First-principles data

With DFT-HSE06, we obtain for indium monoselenide (InSe) (space group P6_3mc, no. 186) a calculated band-gap energy of 1.17 eV. In the lab, InSe (γ, R3m) shows a band gap of 1.29 eV. With DFT-r2SCAN, we obtain for ThCu2In (space group Fm-3m) a calculated band-gap energy of 0.00 eV. Calculations on HfVO4 (space group Cmmm, no. 65) with DFT-HSE06 yield a calculated band-gap energy of 2.61 eV. With DFT-r2SCAN, we obtain for Ru2TaGe (space group I4/mmm) a calculated band-gap energy of 0.00 eV. With an optimally tuned hybrid with spin-orbit coupling, we obtain for Cu2MgSiTe4 (space group I-42m) a calculated band-gap energy of 1.75 eV. With TASK, we obtain for hexagonal InGaO3 a calculated band-gap energy of 3.26 eV. In experiments on InGaO3 (β-Ga2O3 type, C2/m), the band gap is 3.3 eV (approximate). Calculations on GaAsF6 (space group R-3, no. 148) with DFT-HSE06 yield a calculated band-gap energy of 5.48 eV. With DFT-HSE06, we obtain for Mg2CdZnS4 (space group Pmn2_1, no. 31) a calculated band-gap energy of 3.53 eV. With r²SCAN+U, we obtain for Fe5(PO4)4 (space group P-1, no. 2) a calculated band-gap energy of 1.12 eV. Calculations on Rb2PbO3 (space group Cmc2_1, no. 36) with DFT-HSE06 yield a calculated band-gap energy of 2.80 eV. With DFT-HSE06, we obtain for lanthanum metaphosphate (LaP3O9) (space group C222_1, no. 20) a calculated band-gap energy of 7.56 eV. Calculations on Na2CuGaO4 (space group P2/m) with r²SCAN+U yield a calculated band-gap energy of 0.28 eV. With DFT-HSE06, we obtain for Ag2ZnSnSeS3 (space group Cm, no. 8) a calculated band-gap energy of 1.12 eV. With DFT-r2SCAN, we obtain for Sc3CBi (space group Pm-3m, no. 221) a calculated band-gap energy of 0.00 eV. With DFT-HSE06, we obtain for Ba2InSbO6 (space group Fm-3m, no. 225) a calculated band-gap energy of 2.62 eV. Calculations on MgCdSe2 (space group Pna2_1, no. 33) with DFT-HSE06 yield a calculated band-gap energy of 2.64 eV. Calculations on orthorhombic germanium monosulfide (space group Pnma, no. 62) with DFT-HSE06 yield a calculated band-gap energy of 1.61 eV. Experimentally, GeS (Pnma) has a band gap of 1.6 eV. Calculations on cubic pyrochlore yttrium pyrogermanate with evGW0 yield a calculated band-gap energy of 6.02 eV. With DFT-HSE06, we obtain for Zn2SiTe4 (space group I-4, no. 82) a calculated band-gap energy of 1.74 eV. With an optimally tuned hybrid with spin-orbit coupling, we obtain for Tl2MgSnTe4 (space group I-42m, no. 121) a calculated band-gap energy of 0.88 eV. Calculations on zircon-type holmium arsenate with DFT-HSE06 (remark: 4f levels left out) yield a calculated band-gap energy of 6.12 eV. With DFT-HSE06, we obtain for Ca4Al2Si2O11 (space group C2) a calculated band-gap energy of 6.61 eV. With DFT-HSE06, we obtain for ZnInAlS4 (space group R3m, no. 160) a calculated band-gap energy of 1.47 eV. With DFT-HSE06, we obtain for aluminum tantalate (AlTaO4) (space group C2/m, no. 12) a calculated band-gap energy of 5.75 eV. Calculations on Ca2AlF7 (space group Pnma, no. 62) with DFT-HSE06 yield a calculated band-gap energy of 9.67 eV. With DFT-HSE06, we obtain for Sr3Al2As4 (space group C2/c, no. 15) a calculated band-gap energy of 1.78 eV. Calculations on CuMg2GaSe4 (space group I-42m, no. 121) with DFT-HSE06 yield a calculated band-gap energy of 2.22 eV. With DFT-HSE06, we obtain for Mg4Nb2O9 (space group P-3c1) a calculated band-gap energy of 5.27 eV. With DD-RSH-CAM with spin-orbit coupling, we obtain for InAlSeS2 (space group Cmc2_1, no. 36) a calculated band-gap energy of 3.14 eV. With DFT-HSE06, we obtain for CuMn4GaS8 (space group F-43m, no. 216) a calculated band-gap energy of 0.00 eV. With DFT-r2SCAN, we obtain for Ba2SrTeO6 (space group C2/m, no. 12) a calculated band-gap energy of 4.25 eV. Calculations on NaCrO(AsO4) (space group C2/c, no. 15) with r²SCANh yield a calculated band-gap energy of 0.90 eV.